- Lu2YN2I3 (C2/m): r²SCAN r2SCAN-calculated ε_inf 5.56
- Sc2GeF8 (Cc): r2SCAN+rVV10 density 3.02 g/cm³, formation energy with respect to competing phases 33 meV/atom, energy of cohesion 5.47 eV/atom
- CdNi2F7 (P2_1/c): r2SCAN+U cell volume per atom 12.6 A^3/atom
- TlCr2F7 (Imma): r2SCAN+U cell volume per atom 14.6 A^3/atom
- LiGaO2 (Cmc21): r2SCAN+U formation energy from the elements -2.22 eV/atom
- cubic perovskite potassium vanadium trifluoride, element: V: PBEsol+U+V mean U_LR 6.32 eV, mean linear-response V (metal–ligand) 1.64 eV, d-orbital contribution to the valence band maximum from PBEsol+U+V 83 %
- CsMn2F6 (Imma): PBE+U formation energy from the elements -2.99 eV/atom
- MgAl2S4 (R-3m): an optimally tuned hybrid (PBE-based) computed band gap indirectness (E_dir − Eg) from the optimally tuned hybrid 0.23 eV, tuned short-range exact-exchange admixture 35.6 %, Wannier spread Ω of the orbital used for tuning 1.93 Å²
- CeIr2B (P6222): GGA-PBE cell volume per atom 16.3 A^3/atom
- KLi2Be3P3 (P2_1/m): r²SCAN density 1.82 g/cm³, formation energy with respect to competing phases 28 meV/atom, energy of cohesion 3.45 eV/atom
- Mg2CdSb2 (P3m1): HSE computed smallest valence-to-conduction band separation at the same k-point 1.24 eV
- Ni2SeBr2 (P-3m1): r2SCAN+rVV10 maximum atomic magnetic moment μ_max 1.34 μ_B, saturation magnetic polarisation Js 0.00 T, energy advantage of parallel spin alignment over the best alternative arrangement -233.1 meV per magnetic atom